DFT results

* interstitial oxygen at the asymmetric Σ27 grain boundary (1 $\bar{4}$ 1)/($\bar{1}$1 $\bar{4}$ 5) in body-centred cubic tungsten (35.4° misorientation), stability rank 63 (of 88 sites, from the most stable down) by ML interatomic potential, 0.78 solute atoms per nm² of area: r²SCAN + Landauer transport (remark: this method missed its lab check on pure metals' clean boundaries) excess specific resistance relative to the clean boundary 0.213 fΩ m², specific resistance 1.67 fΩ m², mean reflection coefficient for electrons arriving from the (1 $\bar{4}$ 1) grain 59.3 %, mean reflection coefficient for electrons arriving from the ($\bar{1}$1 $\bar{4}$ 5) grain 58.3 %, ballistic Landauer conductance per unit area 0.3530 ×10¹⁵ S/m²
* Cu at the Σ3 (112)[1-10] symmetric tilt grain boundary in fcc Rh, substituting for Rh, 2.83 solute atoms per nm²: LAK + Landauer transport (remark: the same calculation in r2SCAN missed its lab check on pure metals' clean boundaries; may not be converged) excess specific resistance relative to the clean boundary 0.081 fΩ m², specific resistance 0.428 fΩ m², R̄ 49.9 %, ballistic Landauer conductance per unit area 1.166 ×10¹⁵ S/m²
* Co-for-Ni substitution at the (011) twin boundary of MnP-structure NiSi, solute coverage of 3.01 nm⁻²: r²SCAN + Landauer transport (remark: this method missed its lab check on pure metals' clean boundaries; the solute hardly binds there; the solute's site lies off the boundary plane; may not be converged) excess specific resistance relative to the clean boundary 1.15 fΩ m², specific resistance 2.99 fΩ m², R̄ 62.7 %, ballistic Landauer conductance per unit area 0.2099 ×10¹⁵ S/m²
* Mg at the Σ9 (114)[1-10] symmetric tilt grain boundary in fcc Ir, substituting for Ir, 3.19 solute atoms per nm²: PBEsol + spin-orbit coupling + Landauer transport (remark: the same calculation in r2SCAN missed its lab check on pure metals' clean boundaries; a lower structure may exist; may not be converged) excess specific resistance relative to the clean boundary 0.31 fΩ m², specific resistance 0.894 fΩ m², R̄ 63.5 %, ballistic Landauer conductance per unit area 0.7105 ×10¹⁵ S/m²
* F at the Σ27 (115)[1$\bar{1}$0] symmetric tilt grain boundary of fcc Cu, dopant on Cu site, 3.01 dopant atoms/nm²: r²SCAN + Landauer transport (remark: this method missed its lab check on pure metals' clean boundaries; may depend on the cell's size; the solute changed the boundary's structure; may not be converged; the boundary changed form in its last relaxation) excess specific resistance relative to the clean boundary 0.222 fΩ m², specific resistance 0.343 fΩ m², R̄ 27.9 %, ballistic Landauer conductance per unit area 0.8141 ×10¹⁵ S/m²
* Zn at the (11-24)[1-100] symmetric tilt grain boundary in hcp Ru, substituting for Ru, 3.1 solute atoms per nm²: LAK + Landauer transport (remark: the same calculation in r2SCAN missed its lab check on pure metals' clean boundaries; may not be converged) excess specific resistance relative to the clean boundary -0.055 fΩ m², specific resistance 0.694 fΩ m², R̄ 55.1 %, ballistic Landauer conductance per unit area 0.7939 ×10¹⁵ S/m²
* Ti-decorated Σ9 [1$\bar{1}$0] (221) symmetrical tilt GB in CsCl-type RuAl (Ti on Ru sites), solute coverage of 1.25 nm⁻²: r²SCAN + Landauer transport (remark: this method missed its lab check on pure metals' clean boundaries; may not be converged) excess specific resistance relative to the clean boundary 0.252 fΩ m², specific resistance 1.10 fΩ m², R̄ 60.3 %, ballistic Landauer conductance per unit area 0.5470 ×10¹⁵ S/m²
* Co substituting for Al at the Σ5 (310)[001] symmetric tilt grain boundary in θ-CuAl2, 2.2 solute atoms per nm²: PBEsol + Landauer transport (remark: the same calculation in r2SCAN missed its lab check on pure metals' clean boundaries; may include another fault beside the boundary; may not be converged) excess specific resistance relative to the clean boundary 0.23 fΩ m², specific resistance 0.677 fΩ m², R̄ 39.3 %, ballistic Landauer conductance per unit area 0.5801 ×10¹⁵ S/m²
* Ag-doped Σ13 (431)[$\bar{1}$11] symmetric tilt grain boundary of bcc Mo, dopant on Mo site, 3.95 dopant atoms/nm²: PBEsol + Landauer transport (remark: the same calculation in r2SCAN missed its lab check on pure metals' clean boundaries; may not be converged) excess specific resistance relative to the clean boundary 0.12 fΩ m², specific resistance 0.890 fΩ m², R̄ 52.2 %, ballistic Landauer conductance per unit area 0.5861 ×10¹⁵ S/m²